Computed values

According to MS0, a slab model of the (10-10) surface of La2PdAl6 (~10 Å thick, indexed on the ordered crystal's axes) has a DOS within ~0.2 eV of EF of 0.427 states/eV per atom. According to LDA, Zr2Ni7 in C2/m, No. 12 has a DOS within ~0.2 eV of EF of 0.864 states/eV per atom. According to PBEsol, a (100) film of NiHfAs2 (about 10 Å thick (on the ordered crystal's own axes), with Bi for the outermost As) has a DOS within ~0.2 eV of EF of 0.657 states/eV per atom. At the AM05 level, a (110) slab of Ba4CaZn in P4/mmm, No. 123 (8.7 Å thick film) shows a DOS within ~0.2 eV of EF of 1.121 states/eV per atom. At the r²SCAN level, the (001) surface of Mg2GaAl2 in P2/m (13.8 Å film) shows a DOS within ~0.2 eV of EF of 0.492 states/eV per atom. According to vdW-DF2, the (101) surface of Rh2Pt3 in I4/mmm (8.1 Å film) has a DOS within ~0.2 eV of EF of 1.936 states/eV per atom. According to PBEsol, a (110) slab of Mg4Cu5Zn in P4/mmm, No. 123 (4.4 Å thick film) (remark: doubtful) has a DOS within ~0.2 eV of EF of 0.436 states/eV per atom. According to HSE06, a (001) slab of vanadium tetraphosphide in C2/c, No. 15 (5.4 Å thick film) has a DOS within ~0.2 eV of EF of 0.202 states/eV per atom. According to PBEsol, a (100) slab of Ti3Au4Al in I4/mmm, No. 139 (6.6 Å thick film) has a DOS within ~0.2 eV of EF of 1.145 states/eV per atom, a degree of spin polarisation around EF of 0.21 % and a max. atomic spin moment ms of 0.560 μ_B. According to HSE06, a (10-10) slab of ZrRh3Ge2 in P63/mmc, No. 194 (3.7 Å thick film) has a DOS within ~0.2 eV of EF of 0.525 states/eV per atom. According to r²SCAN, a (100) slab of YAu in Cmcm, No. 63 (11.1 Å thick film) has a DOS within ~0.2 eV of EF of 0.722 states/eV per atom. At the PBEsol level, a (110) slab of MgZr4Cu in P4/mmm, No. 123 (8.8 Å thick film) shows a DOS within ~0.2 eV of EF of 1.273 states/eV per atom.